Within r2SCAN+rVV10, HBr adsorbed on an isolated graphene sheet (not dissociated, surface concentration 0.77E14 cm-2) is found to have a deformation energy of the surface of 0.00 eV, a deformation energy of the adsorbate of 0.00 eV, an interaction energy of the deformed adsorbate and surface of -0.17 eV, a nonlocal dispersion term of the adsorption energy of -0.10 eV, a zero-point energy change on adsorption of 0.02 eV and a highest harmonic wavenumber of the adsorbate of 2558 cm-1.